Computed values

HSEsol run on CsKS (P4/nmm) finished: calculated band gap = 3.33 eV
DFT (r2SCAN) run on LaMn₄Sb₁₂ (Im3̄) finished: density = 6.89 g/cm³, energy above competing phases = 86 meV/atom, cohesive energy = 3.00 eV/atom, states at Fermi level = 0.40 per eV per atom